{"formula": "Ir8Cu2Al5Ga", "sg": "#38", "xc": "r2SCAN+SOC", "remark": "doubtful: it includes the strain energy of another functional's geometry", "energy of mixing from Ir4CuGa3 and Ir4CuAl3 in the I4/mmm structure [meV/atom]": 2.753}
{"formula": "Ir4CuAl2Ga", "sg": "Fmm2", "xc": "HISS", "remark": "doubtful: it includes the strain energy of another functional's geometry", "energy of mixing from Ir4CuGa3 and Ir4CuAl3 in the I4/mmm structure [meV/atom]": 7.077}